1. amorphous ZnSnO3, reaction Sn-O + HF → Sn-F + H-O of one molecule with one Sn-O bond, at one 2.03 Å bond picked for a low product, with the attacked Sn bonded to 5 O, and the leaving O to 3 Sn at angles of 114° and 144° to the bond, in the product: r²SCAN+rVV10 (remark: a learned potential made the glass; other bonds change too; the molecule splits at another bond first; the attacked bond doesn't fully break) Bader charge of the attacked Sn 2.55 e, Bader charge of the leaving O -1.34 e, Bader charge of the molecule's F -0.79 e, Bader charge of the transferred H 0.67 e